thermal ALD of NiSi on Ni/Si-terminated NiSi(010) (axes b < a < c) from NiCp2, then Si2H6, doses: 10 Pa for 2 s then 100 Pa for 10 s, with 5 s purges by a mean-field microkinetic model on optB88-vdW//rev-vdW-DF2 (worse than guessing on published processes) (remark: this model missed its lab check; growth from the precursor alone may be false; the model has no sink for the precursor's carbon, so any that stays limits growth; no growth of NiSi; that may be false, as this functional puts deposition too far uphill) => net Ni growth per cycle (100 °C) 0.035 atoms/nm², net Si growth per cycle (100 °C) 0.069 atoms/nm²